Computed values

Task: estimate the HSE06 result for Mg6SeSTe4 (space group Cm).
Answer: ΔE_mix vs. Imm2 Mg3STe2 and Imm2 Mg3SeTe2 0.461 meV atom⁻¹